Calculated properties

According to PET-MAD-S 1.6 (machine-learned potential), Ir2MgGe2 (Pmmn, orthorhombic) (remark: without LO-TO splitting) has a top zone-centre optical mode of 317 cm^-1. According to rev-vdW-DF2, InBN2 (P-6m2) has an enthalpy of formation of 1.10 eV per atom. According to DFT (PBEsol), Hg7Se6Te (R3m, rhombohedral) has a mean atomic volume of 29.8 Å^3/atom. According to MACE-MPA-0 (machine-learned potential), PbAgI3 (Cmcm, orthorhombic) has an enthalpy of formation of -0.55 eV per atom. At the DFT (r2SCAN) level, V5MgO12 (C2, monoclinic) (under uniaxial strain of +1% in the [100] direction) (remark: doubtful: the gap is so narrow that the bands may be crossed or inverted) shows a theoretical band-gap energy of 0.14 eV. According to rVV10, CS2 (Cmce) (remark: doubtful) has a hole effective mass (harmonic mean over directions) of 1.030 m0. At the DFT (PBEsol) level, Pt9MnHf2 (P4/mmm, tetragonal) (AFM, alternating (001) planes) shows an a of 3.960 angstrom, a cell length c of 11.81 angstrom, a calculated density of 19.44 g/cm3 and an average nearest-neighbour interatomic distance of 2.777 angstrom. At the mBEEF level, WNbGe (P4/nmm, tetragonal) shows a mean atomic volume of 16.1 Å^3/atom. According to DFT (r2SCAN), ZnCdMg2O4 (P3m1, trigonal) (remark: without LO-TO splitting) has a top zone-centre optical mode of 628 cm^-1. According to HLE16, Sc2Ba2O5 (P4/mmm, tetragonal) (remark: doubtful) has a hole effective mass (harmonic mean over directions) of 1.560 m0. At the DFT (PBEsol) level, Cd3MgS4 (P-4m2, tetragonal) shows a mean atomic volume of 24.1 Å^3/atom. At the DFT (PBEsol) level, Fe3Sn2 (R-3m) shows a mean atomic volume of 15.5 Å^3/atom. According to BLYP, ilmenite-type ZnSnO3 (R-3) has an enthalpy of formation of -1.46 eV per atom. At the DFT (PBEsol) level, Sc2Sb (P4/nmm) shows an average DOS within approximately ±0.2 eV of the Fermi level of 0.876 states/eV per atom. At the hybrid DFT (HSE06) level, ilmenite TiNiO3 (R-3, rhombohedral) (at a pressure of 4 GPa) shows a theoretical band-gap energy of 4.03 eV. At the MACE-MPA-0 (machine-learned potential) level, AgAlMo8Nb4Ti2 (C2/m, monoclinic) shows a mean atomic volume of 16.6 Å^3/atom.